First-principles data

According to ωB97M-V//ωB97X-D3(BJ), electron-impact cracking of SnH₃(NiPr₂) gas to SnH₂(NiPr₂)⁺ + H + 2e⁻ (remark: not checked against measurements) has a thermochemical reaction threshold ΔE(0 K) of 9.38 eV.

At the CCSD(T)//ωB97X-D3(BJ) level, the dissociative attachment process e + MnBr₃ → Br + MnBr₂⁻ in the gas phase (remark: not checked against measurements) shows a thermochemical reaction threshold ΔE(0 K) of -0.47 eV.

At the CCSD(T)//ωB97X-D3(BJ) level, the gas-phase dissociative electron attachment e⁻ + TiMeF → TiF⁻ + CH3 (remark: not checked against measurements) shows a thermochemical reaction threshold ΔE(0 K) of 1.76 eV.

At the ωB97M-V//ωB97X-D3(BJ) level, electron-impact cracking of ZrCl₃Br gas to ZrCl₂Br⁺ + Cl + 2e⁻ (remark: not checked against measurements) shows a thermochemical reaction threshold ΔE(0 K) of 12.68 eV.

At the PBE0-D3(BJ)//ωB97X-D3(BJ) level, the gas-phase dissociative electron attachment e⁻ + AlHEt → AlH⁻ + C2H5 (remark: not checked against measurements) shows a thermochemical reaction threshold ΔE(0 K) of 1.48 eV.

According to ωB97M-V//ωB97X-D3(BJ), the gas-phase ion-pair formation e⁻ + SeCl(NHMe) → Se(NHMe)⁺ + Cl⁻ + e⁻ (remark: not checked against measurements) has a thermochemical reaction threshold ΔE(0 K) of 7.08 eV.

According to ωB97M-V//ωB97X-D3(BJ), the gas-phase dissociative electron attachment e⁻ + InH3(OH2) → InH2(OH2)⁻ (as loosely held pieces) + H (remark: not checked against measurements) has a thermochemical reaction threshold ΔE(0 K) of 1.63 eV.

According to B2GP-PLYP-D3(BJ)//ωB97X-D3(BJ), the gas-phase dissociative electron attachment e⁻ + ZrCp2 → ZrCp + Cp⁻ (remark: not checked against measurements; a ground state's spin is unsure) has a thermochemical reaction threshold ΔE(0 K) of 3.27 eV.

According to r²SCAN-D4//ωB97X-D3(BJ), the gas-phase dissociative ionization e⁻ + ZrEt → Zr + C2H5⁺ + 2 e⁻ (remark: not checked against measurements; a ground state's spin is unsure; an atom's spin-orbit lowering may be too small) has a thermochemical reaction threshold ΔE(0 K) of 10.67 eV.

According to PBE0-D3(BJ)//ωB97X-D3(BJ), the appearance of O⁺ from gaseous NbO(NH₂)₂ under electron impact (co-products: Nb(NH₂)₂ + 2 e⁻) (remark: not checked against measurements) has a thermochemical reaction threshold ΔE(0 K) of 21.42 eV.

At the PBE0-D3(BJ)//ωB97X-D3(BJ) level, the gas-phase dissociative electron attachment e⁻ + Cu(OH)(Me-amd) → Cu(OH)⁻ + Me-amd (Me-amd: N,N'-dimethylacetamidinato) (remark: not checked against measurements) shows a thermochemical reaction threshold ΔE(0 K) of 1.76 eV.

At the CCSD(T)//ωB97X-D3(BJ) level, the gas-phase dissociative ionization e⁻ + InH(OiPr) → InH⁺ + OiPr + 2 e⁻ (remark: not checked against measurements) shows a thermochemical reaction threshold ΔE(0 K) of 9.97 eV.